First-principles data

With r2SCAN with a full core hole, we obtain for an O atom (neighbours In at 2.10 Å (which has 5 O), In at 2.11 Å (6 O), In at 2.15 Å (6 O)) in amorphous In-Ga-Zn-O (In:Ga:Zn = 5:1:3) (quenched structure 1, no defects, broadening of 1 eV, energy axis shifted so the ZnO peak matches experiment) (remark: not checked against measurements; a learned potential made the glass) an oxygen K-edge photoabsorption cross section at peak 1 of 4 of 0.93 Mb, an O K-edge absorption cross section at the 2nd of 4 peaks of 0.76 Mb, an O K-edge XAS peak height (absolute cross section, 3rd of 4 peaks) of 0.86 Mb and a photoabsorption cross-section σ at O K-edge peak 4 of 4 of 0.41 Mb.

Calculations on an O atom (neighbours Ga at 1.85 Å (which has 4 O), Ga at 1.86 Å (4 O), Ga at 1.88 Å (4 O)) in non-crystalline Ga2O3 (quenched structure 2, no defects, broadening of 1 eV, energy axis shifted so the ZnO peak matches experiment) with r2SCAN with a full core hole (remark: not checked against measurements; a learned potential made the glass) yield an oxygen K-edge photoabsorption cross section at peak 1 of 3 of 1.27 Mb, an O K-edge absorption cross section at the 2nd of 3 peaks of 0.82 Mb and an O K-edge XAS peak height (absolute cross section, 3rd of 3 peaks) of 0.83 Mb.

With LAK with a full core hole on r2SCAN geometries, we obtain for the mean spectrum of 8 random O atoms in amorphous In-Ga-Zn-O (In:Ga:Zn = 1:1:2) (quenched structure 1, no defects, broadening of 1 eV, energy axis shifted so the ZnO peak matches experiment) (remark: not checked against measurements; a learned potential made the glass) a peak photoabsorption cross section in the single-peaked O K-edge spectrum of 0.90 Mb.

Calculations on an O atom (neighbours Ga at 1.85 Å (which has 4 O), In at 2.10 Å (6 O), In at 2.18 Å (6 O)) in amorphous In-Ga-Zn-O (In:Ga:Zn = 10:1:1) (quenched structure 2, no defects, broadening of 1 eV, energy axis shifted so the ZnO peak matches experiment) with LAK with a full core hole on r2SCAN geometries (remark: not checked against measurements; a learned potential made the glass) yield an oxygen K-edge photoabsorption cross section at peak 1 of 4 of 0.93 Mb, an O K-edge absorption cross section at the 2nd of 4 peaks of 0.91 Mb, an O K-edge XAS peak height (absolute cross section, 3rd of 4 peaks) of 0.53 Mb and a photoabsorption cross-section σ at O K-edge peak 4 of 4 of 0.34 Mb.

Calculations on an O atom (of a hydroxyl; neighbours Zn at 2.10 Å (which has 4 O), In at 2.28 Å (5 O), In at 2.36 Å (6 O); H at 0.998 Å; 1.0 Å from the defect) at interstitial H (charge +1; as a hydroxyl; nearest metals Zn at 2.5 Å, In at 2.6 Å, In at 2.7 Å, In at 3.1 Å and Ga at 3.2 Å) in amorphous In-Ga-Zn oxide (In:Ga:Zn = 5:1:6) (1 eV broadening, energy scale calibrated to ZnO's measured peak) with r2SCAN with half a core hole (remark: not checked against measurements; a learned potential made the glass) yield an oxygen K-edge photoabsorption cross section at peak 1 of 3 of 0.81 Mb, an O K-edge absorption cross section at the 2nd of 3 peaks of 1.25 Mb and an O K-edge XAS peak height (absolute cross section, 3rd of 3 peaks) of 1.04 Mb.

With r2SCAN with half a core hole, we obtain for an O atom (neighbours Ga at 1.82 Å (which has 4 O), In at 2.11 Å (5 O), In at 2.23 Å (6 O)) in amorphous In-Ga-Zn oxide (In:Ga:Zn = 2:1:1) (defect-free, quenched sample 1, 1 eV broadening, energy scale calibrated to ZnO's measured peak) (remark: not checked against measurements; a learned potential made the glass) an oxygen K-edge photoabsorption cross section at peak 1 of 2 of 1.02 Mb and an O K-edge absorption cross section at the 2nd of 2 peaks of 1.09 Mb.

Calculations on an O atom (neighbours Ga at 1.89 Å (which has 4 O), Zn at 2.00 Å (4 O), Zn at 2.12 Å (4 O), Zn at 2.13 Å (4 O); 2.41 Å from the defect) at an O vacancy (charge 0; the missing O was bonded to 1 In and 3 Zn; nearest metals In at 1.5 Å, Zn at 2.0 Å, Zn at 2.1 Å, Zn at 2.2 Å and Ga at 3.9 Å) in non-crystalline InGaZnO4 (1 eV smearing, energy calibration from the experimental ZnO peak position) with r2SCAN with a full core hole (remark: not checked against measurements; a learned potential made the glass) yield an oxygen K-edge photoabsorption cross section at peak 1 of 2 of 1.46 Mb and an O K-edge absorption cross section at the 2nd of 2 peaks of 0.46 Mb.

Calculations on an O atom (neighbours Zn at 1.94 Å (which has 4 O), Zn at 2.06 Å (4 O), Zn at 2.16 Å (5 O), Zn at 2.19 Å (5 O), In at 2.36 Å (6 O)) in indium zinc oxide (amorphous, 1 In per 1 Zn) (quenched structure 3, no defects, broadening of 1 eV, energy axis shifted so the ZnO peak matches experiment) with r2SCAN with a full core hole (remark: not checked against measurements; a learned potential made the glass) yield an oxygen K-edge photoabsorption cross section at peak 1 of 4 of 1.10 Mb, an O K-edge absorption cross section at the 2nd of 4 peaks of 0.73 Mb, an O K-edge XAS peak height (absolute cross section, 3rd of 4 peaks) of 0.39 Mb and a photoabsorption cross-section σ at O K-edge peak 4 of 4 of 0.36 Mb.

With r2SCAN with a full core hole, we obtain for an O atom (neighbours Ga at 1.82 Å (which has 4 O), Zn at 1.97 Å (4 O), In at 2.08 Å (6 O)) in amorphous In-Ga-Zn-O (In:Ga:Zn = 1:1:4) (quenched structure 4, no defects, broadening of 1 eV, energy axis shifted so the ZnO peak matches experiment) (remark: not checked against measurements; a learned potential made the glass) an oxygen K-edge photoabsorption cross section at peak 1 of 4 of 0.96 Mb, an O K-edge absorption cross section at the 2nd of 4 peaks of 0.90 Mb, an O K-edge XAS peak height (absolute cross section, 3rd of 4 peaks) of 0.51 Mb and a photoabsorption cross-section σ at O K-edge peak 4 of 4 of 0.41 Mb.

With r2SCAN with a full core hole, we obtain for an O atom (neighbours Ga at 1.85 Å (which has 4 O), Ga at 1.87 Å (5 O), Ga at 2.07 Å (5 O)) in amorphous In-Ga-Zn-O (In:Ga:Zn = 2:2:1) (quenched structure 3, no defects, broadening of 1 eV, energy axis shifted so the ZnO peak matches experiment) (remark: not checked against measurements; a learned potential made the glass) an oxygen K-edge photoabsorption cross section at peak 1 of 4 of 1.34 Mb, an O K-edge absorption cross section at the 2nd of 4 peaks of 0.70 Mb, an O K-edge XAS peak height (absolute cross section, 3rd of 4 peaks) of 0.61 Mb and a photoabsorption cross-section σ at O K-edge peak 4 of 4 of 0.36 Mb.

With LAK with a full core hole on r2SCAN geometries, we obtain for an O atom (neighbours Ga at 1.86 Å (which has 4 O), Zn at 1.99 Å (4 O), In at 2.24 Å (5 O)) in amorphous In-Ga-Zn-O (In:Ga:Zn = 1:2:1) (quenched structure 3, no defects, broadening of 1 eV, energy axis shifted so the ZnO peak matches experiment) (remark: not checked against measurements; a learned potential made the glass) an oxygen K-edge photoabsorption cross section at peak 1 of 2 of 1.20 Mb and an O K-edge absorption cross section at the 2nd of 2 peaks of 0.77 Mb.

With r2SCAN with a full core hole, we obtain for an O atom (neighbours Ga at 1.86 Å (which has 4 O), Zn at 1.88 Å (4 O), In at 2.10 Å (5 O)) in amorphous In-Ga-Zn-O (In:Ga:Zn = 2:1:2) (quenched structure 2, no defects, broadening of 1 eV, energy axis shifted so the ZnO peak matches experiment) (remark: not checked against measurements; a learned potential made the glass) an oxygen K-edge photoabsorption cross section at peak 1 of 3 of 1.08 Mb, an O K-edge absorption cross section at the 2nd of 3 peaks of 1.17 Mb and an O K-edge XAS peak height (absolute cross section, 3rd of 3 peaks) of 0.55 Mb.

With r2SCAN with half a core hole, we obtain for an O atom (of a hydroxyl; neighbours Ga at 1.91 Å (which has 4 O), Ga at 1.95 Å (4 O); H at 0.993 Å; 0.99 Å from the defect) at interstitial H (charge +1; as a hydroxyl; nearest metals Ga at 2.4 Å, Ga at 2.5 Å, Ga at 2.5 Å, Ga at 2.7 Å and In at 3.2 Å) in amorphous In-Ga-Zn oxide (In:Ga:Zn = 1:3:2) (1 eV broadening, energy scale calibrated to ZnO's measured peak) (remark: not checked against measurements; a learned potential made the glass) an oxygen K-edge photoabsorption cross section at peak 1 of 3 of 0.81 Mb, an O K-edge absorption cross section at the 2nd of 3 peaks of 1.38 Mb and an O K-edge XAS peak height (absolute cross section, 3rd of 3 peaks) of 1.58 Mb.

With r2SCAN with a full core hole, we obtain for an O atom (neighbours In at 2.03 Å (which has 6 O), In at 2.07 Å (5 O), In at 2.08 Å (5 O)) in amorphous In-Ga-Zn-O (In:Ga:Zn = 4:2:3) (quenched structure 1, no defects, broadening of 1 eV, energy axis shifted so the ZnO peak matches experiment) (remark: not checked against measurements; a learned potential made the glass) an oxygen K-edge photoabsorption cross section at peak 1 of 3 of 1.02 Mb, an O K-edge absorption cross section at the 2nd of 3 peaks of 0.65 Mb and an O K-edge XAS peak height (absolute cross section, 3rd of 3 peaks) of 0.68 Mb.

Calculations on an O atom (of a hydroxyl; neighbours In at 2.12 Å (which has 5 O), In at 2.28 Å (6 O), In at 2.30 Å (6 O); H at 0.987 Å; 0.99 Å from the defect) at interstitial H (charge +1; as a hydroxyl; nearest metals In at 2.4 Å, Ga at 2.7 Å, In at 2.7 Å, In at 2.8 Å and In at 2.9 Å) in indium gallium oxide (amorphous, 3 In per 1 Ga) (1 eV smearing, energy calibration from the experimental ZnO peak position) with LAK with a full core hole on r2SCAN geometries (remark: not checked against measurements; a learned potential made the glass) yield an oxygen K-edge photoabsorption cross section at peak 1 of 2 of 1.23 Mb and an O K-edge absorption cross section at the 2nd of 2 peaks of 0.75 Mb.

Calculations on an O atom (of a hydroxyl; neighbours In at 2.20 Å (which has 5 O), In at 2.21 Å (6 O), In at 2.38 Å (6 O); H at 1.009 Å; 1.01 Å from the defect) at interstitial H (charge +1; as a hydroxyl; nearest metals In at 2.6 Å, In at 2.6 Å, In at 2.8 Å, In at 2.9 Å and In at 3.1 Å) in amorphous In-Ga-Zn-O (In:Ga:Zn = 3:1:1) (1 eV smearing, energy calibration from the experimental ZnO peak position) with LAK with a full core hole on r2SCAN geometries (remark: not checked against measurements; a learned potential made the glass) yield an oxygen K-edge photoabsorption cross section at peak 1 of 2 of 0.88 Mb and an O K-edge absorption cross section at the 2nd of 2 peaks of 1.61 Mb.

Calculations on an O atom (neighbours Zn at 1.94 Å (which has 4 O), Zn at 1.96 Å (3 O), Zn at 2.16 Å (5 O), In at 2.27 Å (6 O); 2.52 Å from the defect) at an O vacancy (charge +2; the missing O was bonded to 1 In and 3 Zn; nearest metals Zn at 2.1 Å, In at 2.2 Å, Zn at 2.3 Å, Zn at 2.4 Å and In at 3.4 Å) in indium zinc oxide (amorphous, 1 In per 3 Zn) (1 eV smearing, energy calibration from the experimental ZnO peak position) with r2SCAN with a full core hole (remark: not checked against measurements; a learned potential made the glass; includes a lasting rearrangement of the glass) yield an oxygen K-edge photoabsorption cross section at peak 1 of 4 of 1.15 Mb, an O K-edge absorption cross section at the 2nd of 4 peaks of 0.77 Mb, an O K-edge XAS peak height (absolute cross section, 3rd of 4 peaks) of 0.71 Mb and a photoabsorption cross-section σ at O K-edge peak 4 of 4 of 0.42 Mb.

With r2SCAN with half a core hole, we obtain for an O atom (neighbours Ga at 1.88 Å (which has 3 O), Zn at 1.96 Å (4 O), In at 2.24 Å (5 O), Zn at 2.31 Å (4 O); 2.24 Å from the defect) at an O vacancy (charge 0; the missing O was bonded to 2 In, 1 Ga and 1 Zn; nearest metals Ga at 1.5 Å, In at 1.9 Å, Zn at 2.0 Å, In at 2.6 Å and Ga at 3.0 Å) in amorphous In-Ga-Zn-O (In:Ga:Zn = 3:1:2) (1 eV smearing, energy calibration from the experimental ZnO peak position) (remark: not checked against measurements; a learned potential made the glass) an oxygen K-edge photoabsorption cross section at peak 1 of 3 of 1.02 Mb, an O K-edge absorption cross section at the 2nd of 3 peaks of 1.28 Mb and an O K-edge XAS peak height (absolute cross section, 3rd of 3 peaks) of 0.55 Mb.

With LAK with a full core hole on r2SCAN geometries, we obtain for an O atom (neighbours In at 2.10 Å (which has 5 O), In at 2.12 Å (5 O), In at 2.12 Å (5 O), In at 2.52 Å (6 O); 2.74 Å from the defect) at an O vacancy (charge +2; the missing O was bonded to 3 In and 1 Zn; nearest metals In at 2.3 Å, In at 2.4 Å, In at 2.4 Å, Zn at 2.7 Å and Ga at 3.6 Å) in amorphous In-Ga-Zn-O (In:Ga:Zn = 4:1:1) (1 eV smearing, energy calibration from the experimental ZnO peak position) (remark: not checked against measurements; a learned potential made the glass; includes a lasting rearrangement of the glass) an oxygen K-edge photoabsorption cross section at peak 1 of 3 of 0.89 Mb, an O K-edge absorption cross section at the 2nd of 3 peaks of 0.59 Mb and an O K-edge XAS peak height (absolute cross section, 3rd of 3 peaks) of 0.53 Mb.

Calculations on an O atom (neighbours Ga at 1.85 Å (which has 5 O), In at 2.02 Å (6 O), In at 2.22 Å (6 O)) in indium gallium oxide (amorphous, 1 In per 1 Ga) (quenched structure 2, no defects, broadening of 1 eV, energy axis shifted so the ZnO peak matches experiment) with LAK with a full core hole on r2SCAN geometries (remark: not checked against measurements; a learned potential made the glass) yield an oxygen K-edge photoabsorption cross section at peak 1 of 5 of 0.68 Mb, an O K-edge absorption cross section at the 2nd of 5 peaks of 0.91 Mb, an O K-edge XAS peak height (absolute cross section, 3rd of 5 peaks) of 0.57 Mb, a photoabsorption cross-section σ at O K-edge peak 4 of 5 of 0.77 Mb and a photoabsorption cross-section σ at O K-edge peak 5 of 5 of 0.39 Mb.